DFT results

Formula & Symmetry & Case & Functional & Remark & Result \\
\hline
B2 ScAg & Pm-3m & - & GGA-PBE & - & density of states within about 0.2 eV of the Fermi energy 0.838 states/eV per atom; average Fermi velocity 4.400 10⁵ m/s \\
(11$\bar{2}$0) HfZrCN surface & R3m & film thickness 8.1 Å & GGA-PBEsol & doubtful & density of states within about 0.2 eV of the Fermi energy 0.282 states/eV per atom \\
AgSe & - & (110) film, about 10 Å thick, with Te for the outermost Se & GGA-PBEsol & - & density of states within about 0.2 eV of the Fermi energy 0.843 states/eV per atom \\
iron(II) sulfide & P4/nmm & freestanding sheet, 2-layer & PBE+D3(BJ) & doubtful & density of states within about 0.2 eV of the Fermi energy 0.507 states/eV per atom \\